Computed values

## Li2AgIn2 in R3m, #160
PET-MAD-S 1.6 (machine-learned potential) results
remark: doubtful: the cell and its end members may not have kept one structure
ΔH_mix relative to Li3In2 (R-3m) and Ag3In2 (R-3m): -34.52 meV atom⁻¹